When AgCuCl₂ (space group P3m1) (+1.2% equibiaxial strain in (0001)) is calculated with PBE, the calculated Eg^dir is 0.338 eV.
We ran LDA on B4 MgO and found that its calculated Eg^dir is 3.301 eV. In experiments on MgO (magnesia, Fm-3m), the band gap is 7.8 eV.
When ScGe2TaO6 (space group Amm2) is calculated with TPSS, the calculated Eg^dir is 3.226 eV.
When In2GaAl2Sb5 (space group Cm) is calculated with HSE06@PBE, the calculated Eg^dir is 0.910 eV.
When ordered Ba₀.₅Sr₀.₅HfO₃ (space group Fm-3m) (-2.4% equibiaxial strain in (001)) is calculated with LAK, the calculated Eg^dir is 4.460 eV.
When a 2D form of Ge₂CO₂ (both in-plane lattice constants changed by +3%) is calculated with PBE0@PBE, the calculated Eg^dir is 3.741 eV.
We ran HSE06@PBE on TaSbO₅ (space group I4mm) and found that its calculated Eg^dir is 3.920 eV.
When Sr₂HfSnO₆ (space group Fm-3m) is calculated with optB88-vdW, the calculated Eg^dir is 3.826 eV.